1. wurtzite beryllia (space group P6₃mc), Er_{Be}: r²SCAN nearest-neighbour Er–O distance, charge state -2 2.07 Å, displacement of Er from the lattice site in charge state -2 0.43 Å, nearest-neighbour Er–O distance, charge state -3 2.08 Å, displacement of Er from the lattice site in charge state -3 0.41 Å